{"formula": "OSG network (SiCOH) of composition Si27C18O45H54 with 1.5 silicon atoms per CH3 group", "case": "one Ne atom, single-cell bottleneck, center-to-nearest-atom distance 2.07 Å in the pristine glass, closest approach 2.48 Å between Ne and H, evaluated at the transition state", "xc": "r²SCAN+rVV10", "remark": "the glass is a bond-switching model", "Bader charge of Ne [e]": -0.02, "largest displacement of an atom of the glass [Å]": 0.58, "strain energy of the glass [eV]": 0.04}
{"formula": "Ta at the Σ11 (113)[1-10] STGB in bcc Mo", "case": "energetically preferred site, 0.99 nm² of boundary area per solute atom", "xc": "r2SCAN", "shortest Ta-Mo distance from the solute [Å]": 2.71, "Bader charge of the Ta solute [e]": 0.84, "Voronoi volume of the Ta solute [Å³]": 20.1}
{"formula": "bare Au(111)", "case": "ordered monolayer of the phosphonic acid C6H7O3P (R-PO(OH)2 → RPO3H* + ½ H2, R = phenyl), 3.92 molecules per nm², 2 per cell", "xc": "optB88-vdW on rev-vdW-DF2 geometries", "remark": "this kind of calculation missed its lab check; such changes were mostly too negative; noisy by about 0.05 eV; without the herringbone reconstruction", "change in work function on coating [eV]": -1.13}
{"formula": "gaseous TiCl2(NH2)2", "case": "name: diamidodichlorotitanium", "xc": "ωB97M-V//ωB97X-D3(BJ)", "change in the cation's energy on relaxing from the neutral's geometry [eV]": -0.74, "change in the anion's energy on relaxing from the neutral's geometry [eV]": -0.70}
{"formula": "cleavage of chlorine from surface-bound SiCl2CH3, with SiClCH3 and Cl both staying adsorbed, on TaSi2(10-12) terminated by silicon", "xc": "harmonic transition-state theory on r²SCAN+rVV10//rev-vdW-DF2", "remark": "the same calculation in rev-vdW-DF2 missed its lab check on barriers", "log10 of the forward rate constant in s⁻¹ (200 °C)": 10.3, "log10 of the forward rate constant in s⁻¹ (300 °C)": 10.7, "log10 of the forward rate constant in s⁻¹ (400 °C)": 10.9, "log10 of the backward rate constant in s⁻¹ (300 °C, per site at unit coverages)": 7.3}
{"formula": "reaction CH4(a) → CH3(a) + H(a) on Al-terminated γ-TiAl(110)", "xc": "harmonic transition-state theory on RPBE//rev-vdW-DF2", "remark": "a lower minimum than the products' lies just after the saddle", "log10 of the backward rate constant in s⁻¹ (300 °C, per site at unit coverages)": 0.3}
{"formula": "gaseous In(acac)", "case": "name: (acetylacetonato)indium", "xc": "ωB97M-V without VV10//ωB97X-D3(BJ)", "remark": "not checked against measurements", "mean static electronic polarizability [Å³]": 17.2}
{"formula": "α-cristobalite SiO2(101) with single silanols (one OH per surface Si) at 4.9 per nm²", "case": "reaction Hf-O-H* + ZrCl4 → Hf-O-ZrCl3* + HCl (next cycle's ligand exchange; following O-H* + HfCl4 → O-HfCl3* + HCl and then O-HfCl3* + H2O → O-HfCl2(OH)* + HCl and then O-HfCl2(OH)* + H2O → O-HfCl(OH)2* + HCl and then O-HfCl(OH)2* + H2O → O-Hf(OH)3* + HCl; the grafted Hf is bonded to one O and one OH of the surface), periodic surface cell, 1.63 nm²", "xc": "HSE06-D3(BJ)//r²SCAN+rVV10", "remark": "r2SCAN+rVV10 missed its lab check on barriers; a lower path may exist", "transition-state energy (relative to the separated reactants) [eV]": -0.79, "reverse barrier (from the adsorbed products) [eV]": 0.03}
{"formula": "2-atom Co cluster on the bare, p(2×2)-reconstructed Si(100) surface with buckled dimers", "case": "lowest-lying isomer found, unreacted with the support", "xc": "r²SCAN+rVV10", "remark": "this method missed its lab check; an atom lies within the surface; the flat form isn't level; the reference is hcp Co, though this method puts fcc lower", "energy per atom relative to the bulk metal [eV]": 1.05}
{"formula": "Cl at the (3 -4 0)/(2 -11 10) Σ75 asymmetric GB (52.2°) of fcc Ir", "case": "lowest configuration found in the search, areal density 3.61 solute atoms/nm²", "xc": "r²SCAN + Landauer transport", "remark": "this method missed its lab check on pure metals' clean boundaries; the solute changed the boundary's structure; a lower structure may exist", "specific resistance added to the clean boundary's [fΩ m²]": 0.166, "specific resistance [fΩ m²]": 0.753, "mean electron reflection probability (incident from the (3 -4 0) grain) [%]": 60.7, "mean electron reflection probability (incident from the (2 -11 10) grain) [%]": 60.1, "Landauer conductance per area [×10¹⁵ S/m²]": 0.8021}
{"formula": "wurtzite AlN with Ga on 8.33% of the cation sites and Gd on 8.33% of the cation sites", "case": "stress-free, one quasi-random Al40Ga4Gd4N48 cell", "xc": "r²SCAN+rVV10", "remark": "this method missed its lab check", "optical permittivity perpendicular to c": 4.65, "optical permittivity along c": 4.77}
{"formula": "gas-phase electron-impact dissociative ionization MnO + e⁻ → Mn⁺ + O + 2e⁻", "xc": "PBE0-D3(BJ)//ωB97X-D3(BJ)", "remark": "not checked against measurements", "thermochemical threshold energy at 0 K [eV]": 11.09}
{"formula": "unsupported (100) nanosheet comprising 5 cationic layers of t-Hf0.5Zr0.5O2 (P42/nmc)", "case": "indexed with a = 3.6 Å, b = 3.6 Å, c = 5.2 Å, alternating Hf/Zr layers, no adsorbates", "xc": "PBEsol on r²SCAN+rVV10 geometries", "remark": "not checked against measurements", "surface energy (mean of both faces) [J/m2]": 1.5, "energy relative to the bulk monoclinic (P21/c) phase [meV per cation]": 823.3, "energy of the crystal that it was cut from relative to the bulk monoclinic (P21/c) phase [meV per cation]": 106.7, "magnitude of the difference between its faces' vacuum levels [eV]": 0.00}
{"formula": "the aqueous cleavage of the Si-N bond of SiH3-NHSiH3 (a cluster model of hydrogen-rich nitride or polysilazane) by HF2⁻", "case": "3 further explicit waters, etchant at 1 mol/L, associative path", "xc": "PBE0-D3(BJ)/SMD//B3LYP-D4", "remark": "this method missed its lab check; the change with temperature is unreliable; ωB97M-V's Si-N barriers are far below those from measured etch rates", "log10 of the Eyring rate per bond in s⁻¹ (80 °C, 1 mol/L of etchant)": 4.6}
{"formula": "the reaction Hacac* → acac* + H* on Rh(111)", "case": "Hacac: acetylacetone (enol), acac: acetylacetonate", "xc": "harmonic transition-state theory on RPBE//rev-vdW-DF2", "log10 of the backward rate constant in s⁻¹ (300 °C, per site at unit coverages)": 5.1, "log10 of the reaction probability per collision from the gas (300 °C)": -15.6}
{"formula": "the reaction Al(Me-amd)(CH3)2* → Al(Me-amd)(CH3)* + CH3* on Co(0001)", "case": "Me-amd: N,N'-dimethylacetamidinate", "xc": "r²SCAN+rVV10//rev-vdW-DF2", "remark": "the same calculation in rev-vdW-DF2 missed its lab check; an earlier saddle may be higher; only an estimate, as no saddle converged", "activation barrier from the adsorbed reactant [eV]": 0.54, "energy of the transition state relative to the gas-phase reactant [eV]": -1.36}